Computed values

formula	functional	remark	Ru-C bond length in the transition state (breaking bond) [Å]	magnitude of the TS imaginary frequency with the slab atoms held fixed [cm⁻¹]	q_Bader(ads) at the TS [e]	zero-point energy correction to the forward activation energy [eV]
reaction Ru(C2H5)Cp(CO)* → Ru(C2H5)(CO)* + (Cp)* on Ru(0001)	rev-vdW-DF2	DFT didn't follow the whole path	2.18	68	-0.48	-0.08